Formula & System & Functional & Remark & Result \\
\hline
Sc substituting for Al at the asymmetric 35.4° grain boundary (1 -4 1)/(-11 -4 5) (Σ27) in L12 Al3Sc & lowest arrangement found, 1.88 antisite atoms per nm² & RPBE & not checked against measurements & segregation energy from a substitutional site in bulk Al3Sc (negative if bound) (mean per antisite atom) -1.21 eV \\
S substituting for Al at the coincidence interface of Al3Sc(111) with N-terminated TiN(111) & substituting on the most compressed Al site, one solute atom per 0.87 nm², matched at 1:4 surface cells, rotated by 0°, TiN strained by -3.4% and -3.4% & r2SCAN & not checked against measurements; an idealized interface, with no sites tried inside the TiN & segregation energy from a substitutional site in bulk Al3Sc (negative if bound) -0.52 eV \\